Relaxed structures from a DFT study of Zn on Hf's site near the interface of amorphous HfO2 on amorphous In3GaZn2O8

They can include metastable forms and reference structures, such as a clean host or a free molecule. Learned potentials proposed many of the starting structures, and made any amorphous part.

A periodic cell (Ga10Hf39In30O160Zn21, charge +4), relaxed in r2SCAN:
260
Lattice="11 0 0 0 11 0 0 0 26.6804" pbc="T T T"
O 7.912 0.905 -0.002
O 4.359 5.794 0.32
In 1.725 9.251 0.277
O 5.08 10.949 0.507
Ga 0.828 4.078 0.739
O 3.48 8.269 0.726
O 10.479 5.377 0.899
In 9.626 1.822 0.952
Zn 4.939 1.774 1.075
O 0.39 7.767 1.122
O 7.025 5.366 1.382
Zn 6.925 7.43 1.465
O 7.434 9.597 1.481
O 8.86 7.336 1.603
In 9.662 9.367 1.79
O 0.547 2.618 1.917
O 0.723 10.182 1.941
Zn 5.761 4.071 2.031
O 1.928 5.036 1.989
In 4.807 9.487 1.987
Zn 7.188 0.424 2.092
In 1.823 0.949 2.097
In 3.65 6.503 2.108
In 8.86 5.229 2.349
O 3.525 2.136 2.442
Ga 0.726 6.441 2.41
O 9.203 0.369 2.459
O 6.389 2.223 2.461
O 9.1 3.171 2.787
O 5.39 7.604 2.768
O 3.13 10.404 3.007
Zn 3.04 3.803 3.317
O 2.111 7.316 3.305
O 4.643 4.97 3.361
O 5.824 10.702 3.49
O 10.502 5.877 3.663
Zn 4.295 0.866 3.82
In 1.555 9.214 3.775
Zn 7.635 2.397 3.929
O 10.276 9.083 3.905
In 10.979 3.41 3.968
O 0.699 1.271 4.226
O 7.903 5.617 4.262
In 9.942 0.131 4.508
In 5.789 6.5 4.62
In 9.242 7.372 4.673
O 1.862 3.885 4.832
O 7.269 8.05 4.931
O 8.002 0.686 4.955
In 6.658 9.927 5.309
O 3.549 1.395 5.466
O 7.078 3.077 5.696
O 9.817 3.629 5.669
O 3.884 6.865 5.711
Ga 8.143 4.619 5.837
O 1.899 9.198 5.828
In 1.569 1.281 6.19
In 2.636 5.235 6.225
O 4.761 9.724 6.326
O 6.293 5.424 6.375
O 10.716 0.08 6.51
O 9.937 7.956 6.538
Ga 3.428 8.424 6.579
Ga 4.287 0.438 6.867
Zn 5.543 3.577 6.851
In 7.686 1.419 6.971
Zn 0.335 9.206 6.969
O 7.441 10.367 7.23
O 5.599 1.604 7.423
O 8.822 5.345 7.421
O 3.875 4.186 7.501
O 1.054 5.516 7.503
In 10.56 3.985 7.699
O 2.755 0.367 7.858
O 0.876 2.303 7.921
Ga 9.173 7.084 7.915
O 9.096 2.318 8.137
Zn 6.493 6.033 8.179
O 2.988 8.071 8.388
In 10.374 0.599 8.565
O 7.579 7.561 8.737
O 6.394 4.068 8.804
O 0.542 9.752 8.877
Zn 1.435 6.697 9.002
In 7.069 9.629 9.114
Zn 2.177 2.016 9.329
O 10.425 7.025 9.276
Zn 5.462 1.304 9.433
In 2.681 9.904 9.444
In 4.406 4.445 9.573
O 5.021 10.383 9.599
O 9.083 10.063 9.742
O 7.311 1.279 9.831
O 10.017 4.262 9.816
O 5.388 6.404 9.805
O 4.032 2.445 9.895
In 8.018 3.359 9.866
O 2.715 5.62 10.193
Ga 10.526 8.801 10.258
O 10.479 1.222 10.534
O 2.335 0.508 10.694
In 3.777 7.333 10.724
O 1.337 7.888 10.725
Ga 9.782 5.928 10.788
O 1.68 2.989 11.174
In 6.984 7.058 11.184
O 6.681 9.118 11.212
In 8.595 0.568 11.293
O 8.014 5.268 11.28
O 9.179 7.68 11.318
O 3.517 9.177 11.534
In 10.648 3.06 11.6
Ga 5.15 10.131 11.584
Zn 0.827 0.361 11.828
In 3.576 1.936 11.934
O 8.565 2.737 11.934
O 10.859 9.668 12.048
O 4.095 4.054 12.131
In 2.099 4.81 12.078
O 5.45 0.915 12.24
O 10.888 5.249 12.161
O 5.178 6.805 12.502
In 1.333 8.298 12.795
O 10.796 1.422 13.107
Zn 8.145 4.289 13.084
In 9.129 8.742 13.129
O 8.25 10.732 13.164
Ga 4.968 5.14 13.304
O 2.211 6.441 13.436
O 2.548 0.927 13.496
O 5.189 9.874 13.628
O 1.168 3.825 13.922
O 6.45 4.269 13.918
O 10.642 7.528 13.948
O 7.606 7.574 13.887
Zn 5.763 8.043 13.978
Hf 6.284 0.502 14.228
Hf 0.108 5.592 14.282
Zn 3.369 10.317 14.32
Zn 9.578 0.764 14.477
Hf 1.161 1.929 14.681
O 9.243 4.976 14.72
O 2.2 8.764 14.68
O 4.208 5.304 15.01
O 5.183 1.998 15.099
O 0.389 10.976 15.349
O 7.959 0.635 15.427
Hf 3.047 6.97 15.41
O 10.241 2.319 15.453
Zn 8.089 6.572 15.461
O 4.793 8.013 15.659
Hf 5.804 3.957 15.871
O 1.26 6.011 15.938
O 5.736 10.768 16.088
O 2.411 2.328 16.194
O 3.057 10.736 16.242
Zn 9.382 3.664 16.439
O 6.657 5.661 16.45
O 7.465 2.983 16.558
Hf 1.294 9.786 16.646
Hf 4.28 1.21 16.831
O 7.568 8.08 16.92
Hf 5.744 9.026 17.147
O 9.547 6.189 17.19
O 2.505 7.84 17.337
O 10.808 8.362 17.325
Hf 7.802 1.076 17.384
O 4.485 3.458 17.353
O 0.168 4.049 17.477
O 9.453 10.751 17.662
O 8.882 5.09 17.77
Hf 0.706 6.557 17.837
Hf 2.09 3.325 17.877
Hf 8.991 8.84 18.25
O 5.906 1.312 18.258
O 9.236 2.139 18.353
Hf 6.888 6.22 18.352
O 5.281 7.462 18.448
O 4.443 9.957 18.512
O 7.186 10.079 18.496
O 1.262 10.711 18.452
O 3.346 1.84 18.66
O 2.161 5.17 18.752
O 0.912 2.176 19.134
O 6.068 4.755 19.237
Hf 10.47 0.559 19.257
Hf 5.218 2.984 19.437
Hf 10.223 3.661 19.422
Hf 3.556 8.199 19.381
O 10.707 5.816 19.535
O 8.32 7.232 19.453
O 1.44 7.688 19.699
O 10.005 9.485 19.948
Hf 5.906 10.716 20.038
Hf 2.497 0.672 20.102
O 6.814 2.385 20.471
O 8.659 4.491 20.46
O 4.51 1.048 20.721
O 9.85 1.974 20.742
Hf 1.546 5.761 20.708
O 3.605 6.603 20.667
O 2.682 9.687 20.715
O 5.069 9.06 20.891
O 0.627 0.173 21.018
O 4.274 3.703 21.115
O 0.502 3.977 21.076
Hf 9.281 6.303 21.077
Hf 0.66 9.067 21.196
O 7.336 10.645 21.393
O 2.309 1.911 21.74
Hf 7.586 3.442 21.911
O 0.094 6.949 21.867
Hf 0.326 2.108 22.135
O 8.06 7.581 22.072
Hf 4.419 5.479 22.221
O 6.44 5.155 22.311
O 2.284 5.602 22.574
Hf 3.904 9.112 22.582
Hf 4.171 2.145 22.652
Hf 8.214 9.496 22.652
O 1.961 8.532 22.8
O 10.233 9.393 22.79
O 8.872 5.249 22.954
O 4.177 0.019 23.106
O 6.251 2.349 23.206
O 4.838 7.348 23.243
O 8.953 2.557 23.257
O 4.099 4.037 23.642
Hf 7.264 6.539 23.729
O 0.635 0.646 23.756
O 0.471 3.232 23.841
Hf 1.371 6.854 23.841
O 7.268 8.605 24.241
O 8.618 10.869 24.27
Hf 9.744 4.175 24.524
Hf 7.552 1.67 24.625
O 3.276 1.845 24.597
Hf 10.526 10.219 24.701
O 3.748 9.162 24.83
O 6.135 0.186 24.913
O 10.943 5.881 24.887
O 5.772 5.778 24.966
O 2.832 6.278 25.06
Hf 4.124 0.082 25.243
O 0.596 8.472 25.247
Hf 1.202 1.868 25.306
O 8.44 6.182 25.405
O 8.046 3.452 25.471
Hf 3.859 4.337 25.614
Hf 4.518 7.378 25.582
Hf 7.294 9.851 26.026
O 10.845 0.533 26.224
O 10.598 3.097 26.194
Zn 6.887 4.777 26.236
O 9.29 9.104 26.21
O 2.17 3.517 26.283
Hf 10.043 7.08 26.334
O 2.397 0.293 26.51
O 6.079 8.268 26.556
O 5.259 3.314 26.666

A periodic cell (Ga10Hf39In30O160Zn21, net moment 2 μB), relaxed in r2SCAN:
260
Lattice="11 0 0 0 11 0 0 0 26.6804" pbc="T T T"
O 4.362 5.734 0.305
In 1.736 9.229 0.253
O 5.08 0.001 0.499
Ga 0.837 4.065 0.741
O 3.493 8.251 0.708
In 9.631 1.812 0.94
O 10.51 5.377 0.9
Zn 5.078 1.86 1.082
O 0.418 7.76 1.107
O 7.021 5.278 1.403
Zn 6.903 7.364 1.41
O 8.852 7.324 1.538
O 7.425 9.659 1.467
In 9.613 9.374 1.783
In 1.895 0.935 1.949
O 0.59 2.588 1.907
In 4.875 9.496 1.944
O 0.702 10.194 1.89
O 1.946 5.042 1.972
In 3.664 6.496 2.088
Zn 7.225 0.403 2.303
In 8.891 5.255 2.338
O 3.576 2.143 2.42
Zn 5.931 4.109 2.441
Ga 0.739 6.443 2.404
O 9.239 0.394 2.477
O 6.444 2.265 2.497
O 9.155 3.19 2.765
O 5.394 7.595 2.751
O 3.129 10.396 2.917
Zn 3.029 3.79 3.286
O 2.124 7.336 3.28
O 4.605 5.012 3.452
O 5.776 10.695 3.545
O 10.501 5.93 3.66
In 1.535 9.242 3.699
Zn 4.223 0.836 3.842
O 10.255 9.07 3.883
Zn 7.753 2.44 3.969
In 10.995 3.352 3.995
O 7.883 5.611 4.237
O 0.679 1.257 4.283
In 9.938 0.104 4.522
In 5.758 6.57 4.666
In 9.235 7.364 4.691
O 1.854 3.951 4.776
O 7.997 0.681 4.934
O 7.276 8.086 4.882
In 6.626 9.933 5.332
O 3.48 1.322 5.501
O 9.778 3.634 5.647
O 7.039 3.091 5.681
O 3.822 6.91 5.681
O 1.835 9.315 5.76
Ga 8.074 4.647 5.861
In 2.597 5.254 6.226
In 1.521 1.11 6.251
O 4.735 9.703 6.348
O 6.308 5.511 6.377
O 10.628 0.023 6.54
Ga 3.337 8.468 6.533
O 9.898 7.918 6.575
Ga 4.253 0.409 6.92
In 7.635 1.424 6.946
Zn 5.491 3.588 6.896
Zn 0.311 9.163 6.998
O 7.465 10.35 7.21
O 5.572 1.566 7.421
O 3.817 4.244 7.521
O 8.809 5.301 7.453
O 0.994 5.51 7.474
In 10.557 3.957 7.678
O 2.729 0.292 7.922
O 0.827 2.228 7.939
Ga 9.143 7.032 7.964
O 9.059 2.3 8.119
Zn 6.351 6.059 8.193
O 2.798 8.1 8.263
In 10.304 0.564 8.606
O 6.318 4.071 8.821
O 7.533 7.553 8.769
O 0.487 9.754 8.88
Zn 1.449 6.719 8.97
In 7.027 9.683 9.106
O 10.402 6.985 9.316
Zn 5.419 1.315 9.429
Zn 2.121 1.932 9.365
In 4.294 4.472 9.585
In 2.631 9.792 9.553
O 4.987 10.383 9.6
O 7.284 1.153 9.752
In 7.984 3.325 9.79
O 10.013 4.216 9.81
O 5.264 6.442 9.841
O 9.057 9.999 9.772
O 3.981 2.438 9.881
O 2.627 5.681 10.235
Ga 10.504 8.772 10.28
O 10.418 1.145 10.594
O 1.283 8.035 10.749
O 2.291 0.456 10.767
Ga 9.778 5.862 10.829
In 7.002 7.074 11.015
O 1.64 2.974 11.163
O 7.966 5.241 11.18
In 3.765 7.195 11.163
O 6.689 9.132 11.21
In 8.506 0.502 11.311
O 9.175 7.627 11.364
In 10.585 3.013 11.577
O 3.57 9.173 11.569
Ga 5.165 10.15 11.579
O 8.46 2.664 11.811
Zn 0.768 0.367 11.925
In 3.544 1.953 11.926
O 4.056 4.112 12.047
In 2 4.817 12.095
O 5.445 0.935 12.248
O 10.819 5.141 12.242
O 10.788 9.685 12.22
O 5.431 6.759 12.566
In 1.242 8.224 12.841
Zn 7.952 4.193 12.928
O 2.669 6.64 13.13
O 10.781 1.596 13.239
In 9.154 8.655 13.183
O 8.198 10.67 13.184
Ga 4.956 5.104 13.284
O 2.572 1.02 13.559
O 5.216 9.912 13.672
O 1.374 3.928 13.921
O 6.301 4.02 13.871
O 10.687 7.299 13.948
Zn 5.845 8.091 13.994
O 7.674 7.72 14.149
Hf 6.336 0.542 14.242
Zn 3.361 10.353 14.277
Zn 9.697 0.504 14.459
O 8.938 4.822 14.453
Hf 10.897 5.326 14.555
Hf 1.199 2.054 14.715
O 2.147 8.81 14.671
O 4.218 5.327 14.986
O 5.099 1.918 15.15
O 8.082 0.941 15.336
Hf 3.102 7.035 15.336
O 0.391 0.13 15.448
Zn 8.226 6.535 15.528
O 10.656 3.248 15.672
O 4.849 8.034 15.67
O 1.48 5.943 15.842
Hf 5.684 3.946 15.858
O 3.135 10.661 16.239
O 5.974 10.779 16.163
O 2.448 2.268 16.268
Zn 8.891 3.773 16.278
O 6.683 5.592 16.405
O 9.983 6.103 16.435
O 7.199 2.907 16.684
Hf 1.319 9.791 16.666
Hf 4.305 1.121 16.888
O 7.637 7.983 17.029
Hf 5.829 8.961 17.182
Hf 7.765 1.012 17.33
O 2.509 7.877 17.288
O 4.434 3.491 17.411
O 10.85 8.39 17.353
O 0.36 4.17 17.592
O 9.471 10.726 17.605
Hf 0.692 6.488 17.665
Hf 2.203 3.347 17.923
O 8.76 4.807 17.956
O 5.905 1.26 18.337
O 9.242 2.085 18.272
Hf 7.033 6.117 18.318
Hf 9.045 8.848 18.284
O 5.326 7.427 18.448
O 4.496 9.945 18.487
O 7.238 10.054 18.539
O 1.308 10.701 18.459
O 3.393 1.81 18.699
O 2.248 5.238 18.754
O 0.934 2.171 19.11
Hf 10.487 0.594 19.211
Hf 10.139 3.698 19.29
O 6.068 4.778 19.279
Hf 5.264 2.99 19.445
Hf 3.591 8.191 19.351
O 10.709 5.885 19.461
O 8.376 7.223 19.459
O 1.482 7.741 19.721
O 10.022 9.526 19.96
Hf 5.927 10.729 20.042
Hf 2.498 0.688 20.125
O 6.848 2.401 20.488
O 8.679 4.502 20.517
Hf 1.544 5.799 20.634
O 9.836 1.989 20.677
O 3.641 6.637 20.667
O 2.715 9.717 20.724
O 4.528 1.051 20.759
O 5.085 9.069 20.889
O 0.628 0.206 21.005
O 0.465 4.028 21.01
O 4.291 3.707 21.101
Hf 9.316 6.312 21.065
Hf 0.69 9.088 21.177
O 7.337 10.655 21.416
O 2.301 1.958 21.731
Hf 7.587 3.471 21.932
O 0.105 6.982 21.854
Hf 0.302 2.177 22.064
O 8.075 7.578 22.071
Hf 4.422 5.498 22.193
O 6.439 5.173 22.335
O 2.281 5.626 22.524
Hf 4.174 2.155 22.64
Hf 3.917 9.127 22.574
Hf 8.223 9.493 22.657
O 1.973 8.56 22.804
O 10.241 9.393 22.782
O 8.882 5.27 22.97
O 4.18 0.031 23.109
O 6.234 2.364 23.201
O 8.956 2.574 23.247
O 4.83 7.358 23.252
O 4.069 4.059 23.607
O 0.608 0.676 23.712
O 0.458 3.266 23.809
Hf 7.29 6.544 23.754
Hf 1.373 6.861 23.805
O 8.629 10.885 24.243
O 7.291 8.606 24.253
Hf 9.735 4.213 24.533
Hf 7.551 1.685 24.628
O 3.239 1.849 24.56
Hf 10.528 10.242 24.677
O 3.772 9.186 24.84
O 6.146 0.179 24.896
O 10.964 5.897 24.887
O 5.795 5.787 24.979
O 2.828 6.3 25.033
Hf 4.138 0.113 25.246
Hf 1.181 1.895 25.247
O 0.598 8.492 25.228
O 8.042 3.492 25.439
O 8.472 6.192 25.405
Hf 3.861 4.302 25.579
Hf 4.521 7.369 25.566
Hf 7.298 9.888 26.063
O 10.86 0.558 26.191
O 10.599 3.112 26.187
O 9.3 9.131 26.205
O 2.173 3.505 26.277
Zn 6.76 4.646 26.286
Hf 10.05 7.1 26.336
O 5.29 3.145 26.36
O 2.397 0.292 26.494
O 7.949 0.953 26.606
O 6.059 8.285 26.555

A periodic cell (Ga10Hf39In30O160Zn21, net moment 2 μB), relaxed in r2SCAN:
260
Lattice="11 0 0 0 11 0 0 0 26.6804" pbc="T T T"
O 4.362 5.736 0.306
In 1.734 9.233 0.253
O 5.071 0.007 0.503
Ga 0.835 4.071 0.742
O 3.491 8.254 0.709
In 9.625 1.821 0.941
O 10.507 5.381 0.902
Zn 5.068 1.868 1.081
O 0.416 7.764 1.108
O 7.016 5.286 1.406
Zn 6.902 7.374 1.41
O 8.852 7.329 1.542
O 7.42 9.657 1.464
In 9.61 9.38 1.782
O 0.585 2.596 1.91
In 4.87 9.502 1.946
O 0.699 10.199 1.889
In 1.887 0.941 1.955
O 1.945 5.048 1.971
In 3.662 6.501 2.088
Zn 7.218 0.411 2.279
In 8.887 5.259 2.338
O 3.57 2.15 2.418
Zn 5.928 4.116 2.441
Ga 0.737 6.448 2.404
O 9.232 0.399 2.476
O 6.436 2.271 2.497
O 5.391 7.601 2.749
O 9.147 3.194 2.766
O 3.125 10.401 2.919
Zn 3.026 3.795 3.287
O 2.122 7.34 3.282
O 4.602 5.017 3.453
O 5.777 10.704 3.538
O 10.5 5.933 3.66
In 1.53 9.246 3.697
Zn 4.225 0.843 3.836
O 10.252 9.078 3.881
Zn 7.744 2.439 3.968
In 10.991 3.362 3.991
O 7.882 5.619 4.237
O 0.677 1.264 4.276
In 9.934 0.113 4.518
In 5.759 6.577 4.662
In 9.232 7.372 4.683
O 1.85 3.956 4.776
O 7.995 0.69 4.942
O 7.274 8.096 4.878
In 6.627 9.944 5.326
O 3.478 1.333 5.491
O 9.782 3.651 5.646
O 7.039 3.1 5.68
O 3.822 6.917 5.672
O 1.832 9.318 5.757
Ga 8.076 4.654 5.86
In 1.521 1.126 6.244
In 2.593 5.267 6.217
O 4.732 9.711 6.335
O 6.307 5.519 6.372
O 10.629 0.035 6.533
Ga 3.337 8.474 6.524
O 9.893 7.93 6.566
Ga 4.249 0.417 6.908
Zn 5.489 3.6 6.886
In 7.625 1.434 6.955
Zn 0.307 9.173 6.993
O 7.45 10.361 7.212
O 5.56 1.578 7.418
O 3.812 4.249 7.506
O 8.808 5.31 7.455
O 1 5.522 7.479
In 10.562 3.972 7.677
O 2.726 0.295 7.91
O 0.833 2.243 7.936
Ga 9.137 7.046 7.955
O 9.061 2.322 8.106
Zn 6.345 6.069 8.188
O 2.806 8.098 8.254
In 10.297 0.581 8.592
O 6.314 4.087 8.816
O 7.528 7.559 8.762
O 0.482 9.77 8.873
Zn 1.458 6.717 8.982
In 7.022 9.682 9.104
O 10.404 7.012 9.3
Zn 5.408 1.318 9.425
Zn 2.121 1.929 9.358
In 2.63 9.787 9.537
In 4.284 4.479 9.565
O 4.978 10.385 9.602
O 7.275 1.202 9.739
In 7.991 3.355 9.779
O 10.025 4.238 9.811
O 5.253 6.443 9.839
O 9.046 10.034 9.756
O 3.97 2.451 9.879
O 2.62 5.65 10.26
Ga 10.501 8.796 10.27
O 10.413 1.197 10.566
O 2.296 0.457 10.746
O 1.312 8.037 10.718
Ga 9.79 5.9 10.808
In 6.997 7.071 11.016
O 1.638 2.955 11.232
O 7.985 5.26 11.18
In 3.749 7.181 11.16
O 6.672 9.116 11.195
In 8.503 0.55 11.294
O 9.167 7.659 11.346
In 10.579 3.049 11.603
O 3.553 9.162 11.584
Ga 5.156 10.133 11.578
O 8.468 2.695 11.804
Zn 0.75 0.39 11.868
In 3.562 1.935 11.919
O 4.045 4.084 12.1
O 10.794 9.701 12.13
O 5.436 0.912 12.237
In 2.006 4.792 12.155
O 10.845 5.215 12.217
O 5.411 6.758 12.563
In 1.303 8.312 12.802
Zn 8 4.224 12.931
In 9.127 8.75 13.138
O 8.137 10.704 13.131
O 10.777 1.551 13.208
O 2.625 6.621 13.155
Ga 4.972 5.101 13.292
O 2.601 0.978 13.546
O 5.223 9.873 13.666
O 6.359 4.074 13.866
O 10.702 7.443 13.898
O 1.209 3.917 14.007
Zn 5.877 8.06 14.009
O 7.714 7.676 14.101
Hf 6.33 0.492 14.239
Zn 3.393 10.334 14.319
O 9.076 4.726 14.447
Hf 10.908 5.537 14.489
Zn 9.73 0.644 14.625
Hf 1.238 1.989 14.678
O 2.199 8.789 14.667
O 4.243 5.319 14.993
O 5.123 1.942 15.113
Hf 3.13 7.024 15.347
O 0.462 0.021 15.4
O 8.035 0.69 15.398
O 10.353 2.512 15.609
Zn 8.245 6.591 15.568
O 4.877 8.023 15.681
Hf 5.752 3.934 15.848
O 1.491 5.953 15.836
O 2.424 2.319 16.249
O 5.859 10.777 16.159
Zn 9.031 3.805 16.277
O 3.116 10.699 16.263
O 6.727 5.598 16.407
O 10 6.084 16.371
O 7.291 2.881 16.597
Hf 1.343 9.759 16.689
Hf 4.305 1.179 16.863
O 7.631 8.013 17.024
Hf 5.814 8.994 17.194
O 2.522 7.879 17.297
Hf 7.775 1.019 17.363
O 4.486 3.463 17.378
O 10.843 8.359 17.379
O 0.298 4.134 17.585
O 9.493 10.725 17.63
Hf 0.666 6.445 17.657
Hf 2.131 3.367 17.92
O 8.732 4.761 17.986
O 5.899 1.273 18.323
O 9.229 2.072 18.326
Hf 6.987 6.151 18.325
Hf 9.053 8.851 18.291
O 5.319 7.428 18.451
O 4.489 9.935 18.523
O 7.233 10.074 18.535
O 1.304 10.688 18.48
O 3.371 1.839 18.69
O 2.257 5.25 18.746
O 0.917 2.161 19.123
Hf 10.484 0.581 19.244
Hf 10.167 3.686 19.315
O 6.076 4.765 19.264
Hf 5.239 2.987 19.439
O 8.37 7.209 19.446
Hf 3.576 8.19 19.358
O 10.7 5.881 19.468
O 1.482 7.743 19.738
O 10.009 9.515 19.984
Hf 2.502 0.684 20.111
Hf 5.927 10.736 20.054
O 6.831 2.397 20.485
O 8.69 4.492 20.536
Hf 1.551 5.802 20.633
O 4.523 1.058 20.748
O 9.842 1.979 20.715
O 3.648 6.641 20.675
O 2.724 9.713 20.733
O 5.106 9.076 20.914
O 0.639 0.196 21.019
O 0.488 4.023 21.011
O 4.288 3.716 21.104
Hf 9.311 6.31 21.07
Hf 0.695 9.084 21.19
O 7.353 10.668 21.412
O 2.308 1.952 21.725
Hf 7.579 3.463 21.927
O 0.102 6.975 21.861
Hf 0.319 2.171 22.079
O 8.068 7.582 22.063
Hf 4.422 5.501 22.202
O 6.439 5.173 22.331
O 2.281 5.629 22.524
Hf 4.171 2.158 22.642
Hf 3.92 9.131 22.579
Hf 8.227 9.496 22.652
O 1.973 8.558 22.811
O 10.242 9.391 22.793
O 8.88 5.282 22.979
O 4.183 0.036 23.109
O 6.227 2.364 23.207
O 8.939 2.583 23.262
O 4.833 7.361 23.262
O 4.065 4.058 23.61
O 0.609 0.677 23.72
O 0.454 3.266 23.815
Hf 7.287 6.549 23.754
Hf 1.367 6.858 23.807
O 7.296 8.609 24.249
O 8.625 10.89 24.246
Hf 9.726 4.214 24.537
Hf 7.543 1.692 24.637
O 3.234 1.851 24.561
Hf 10.523 10.245 24.684
O 3.769 9.19 24.843
O 6.142 0.179 24.9
O 10.96 5.896 24.893
O 5.792 5.785 24.977
O 2.825 6.299 25.034
Hf 4.135 0.117 25.248
O 0.595 8.493 25.232
Hf 1.179 1.896 25.257
O 8.465 6.197 25.411
O 8.043 3.492 25.461
Hf 3.859 4.304 25.581
Hf 4.518 7.371 25.565
Hf 7.296 9.887 26.059
O 10.853 0.562 26.197
O 10.599 3.117 26.191
O 9.299 9.134 26.207
O 2.173 3.505 26.283
Zn 6.758 4.654 26.289
Hf 10.047 7.102 26.338
O 5.29 3.145 26.356
O 2.392 0.297 26.495
O 6.059 8.284 26.547
O 7.941 0.952 26.615
